Cleavage fracture on a (0001) plane decorated with Ga_Co substitutional defects in Co (P6₃/mmc) (Ga areal density 4.78 nm⁻², i.e. 1 per 4 in-plane primitive cells, uncharged cell, interlayer spacing 1.98 Å at the cut) was studied in PBEsol, where its rigid-body separation energy E_sep at a crack opening of 0.25 Å equals 0.387 J m-2, its rigid-body separation energy E_sep at a crack opening of 0.45 Å equals 0.985 J m-2, its rigid-body separation energy E_sep at a crack opening of 0.52 Å equals 1.212 J m-2, its rigid-body separation energy E_sep at a crack opening of 0.65 Å equals 1.633 J m-2, its rigid-body separation energy E_sep at a crack opening of 0.9 Å equals 2.375 J m-2 and its rigid-body separation energy E_sep at a crack opening of 1.4 Å equals 3.436 J m-2. Within r2SCAN, cleavage fracture on a (111) plane decorated with As_Al substitutional defects in Al (Fm3̄m) (As areal density 3.63 nm⁻², i.e. 1 per 4 in-plane primitive cells, uncharged cell, interlayer spacing 2.30 Å at the cut) is found to have a rigid-body separation energy E_sep at a crack opening of 2.2 Å of 1.365 J m-2 and a rigid separation energy in the large-separation limit of 1.553 J m-2. Within r2SCAN, cleavage fracture on a (111) plane decorated with Se_Cu substitutional defects in Cu (Fm3̄m) (Se areal density 4.52 nm⁻², i.e. 1 per 4 in-plane primitive cells, uncharged cell, interlayer spacing 2.06 Å at the cut) is found to have a rigid separation energy in the large-separation limit of 1.993 J m-2. (111) cleavage through a layer of interstitial He in Si (Fd3̄m) (He areal density 1.95 nm⁻², i.e. 1 per 4 in-plane primitive cells, uncharged cell, interlayer spacing 2.36 Å at the cut) was studied in r2SCAN, where its rigid-body separation energy E_sep at a crack opening of 0.25 Å equals 0.237 J m-2, its rigid-body separation energy E_sep at a crack opening of 0.45 Å equals 0.612 J m-2, its rigid-body separation energy E_sep at a crack opening of 0.61 Å equals 0.949 J m-2, its rigid-body separation energy E_sep at a crack opening of 0.65 Å equals 1.034 J m-2, its rigid-body separation energy E_sep at a crack opening of 0.9 Å equals 1.549 J m-2 and its rigid-body separation energy E_sep at a crack opening of 1.4 Å equals 2.397 J m-2. Within r2SCAN, (101̄0) cleavage through a layer of interstitial H in AlN (P6₃mc) (WZ phase, H coverage of the plane 3.24 nm⁻² = 1 per 2 primitive surface cells, cell charge q = 0, interlayer distance at the cut 1.79 Å, both surfaces Al–N terminated) is found to have a rigid separation energy in the large-separation limit of 5.414 J m-2.